First-principles data

With HSE06, we obtain for a B-on-N antisite adjacent to a H interstitial defect in h-boron nitride (P6₃/mmc) a binding energy (positive if they attract) (B_N(0) + H_i(+1) → B_N–H_i(+1)) of 0.45 eV, a binding energy (positive if they attract) (B_N(-1) + H_i(+1) → B_N–H_i(0)) of 2.89 eV and a binding energy (positive if they attract) (B_N(0) + H_i(-1) → B_N–H_i(-1)) of 2.82 eV.
Calculations on the Ca vacancy in Ca₇LiGe₃H₃ (Pnma) (Wyckoff position 8d at (0.09, 0.11, 0.94), chemical potential limit that minimizes the defect formation energy) with r2SCAN with HSE06 band edges (remark: further charges may be stable) yield a formation energy with Fermi level at valence band top (charge -1) of 2.08 eV and a formation energy with Fermi level at valence band top (charge -2) of 2.32 eV.
Calculations on a H interstitial defect in sodium silicide (C2/c) with HSE06 (remark: further charges may be stable) yield a transition level above valence band (+1/-1) of 1.10 eV and a transition level below conduction band (+1/-1) of 0.58 eV.
With r²SCAN, we obtain for the (101) surface of Ti5FeSb2 (I4/mcm) (ending in Ti over Sb) a tensile surface stress averaged over directions of 1.2 N/m.